DFT results

r2SCAN run on ZrCuAl (Imm2) finished: (ρλ)_max (worst transport axis) = 24.2 ×10⁻¹⁶ Ω m²
r2SCAN run on Hf2RhAu6 (C2/m) finished: (ρλ)_max (worst transport axis) = 29.0 ×10⁻¹⁶ Ω m²